Mo3NiGe4 (R3) / DFT (PBEsol) / bulk modulus: 191 GPa
Fe5GaGe2 (I4/mmm) / r2SCAN meta-GGA / bulk modulus: 134 GPa
Ac2Ni2Ga (Immm) / r2SCAN meta-GGA / bulk modulus: 58 GPa
Ni5Pt3 (Immm) / r2SCAN meta-GGA / bulk modulus: 229 GPa
PtGeS (Pca2_1) / r2SCAN meta-GGA / bulk modulus: 147 GPa
Ba4AcAsS4 (I4/m) / r²SCAN+rVV10 / bulk modulus: 49 GPa
Ti33Ge2Si13 (F222) / r2SCAN meta-GGA / bulk modulus: 131 GPa
Cs2Ca2BiSb (P4mm) / r²SCAN+rVV10 / bulk modulus: 19 GPa
tetragonal yttrium dicarbide / r2SCAN meta-GGA / bulk modulus: 120 GPa
EuSc4O6 (Cmcm) / r2SCAN meta-GGA / bulk modulus: 161 GPa
WCd7As16 (I222) / r²SCAN+rVV10 / bulk modulus: 51 GPa
Na15Mg4Al7Sn4O30 (C2) / r2SCAN meta-GGA / bulk modulus: 127 GPa
Ba6Mg19In4 (C2/m) / r2SCAN meta-GGA / bulk modulus: 30 GPa
Ruddlesden-Popper BaLa2Fe2O7 / r²SCAN+U / bulk modulus: 159 GPa
Ta3Au2C2 (R-3m) / r2SCAN meta-GGA / bulk modulus: 221 GPa
La16Ni8O33 (I-4) / r2SCAN meta-GGA / bulk modulus: 131 GPa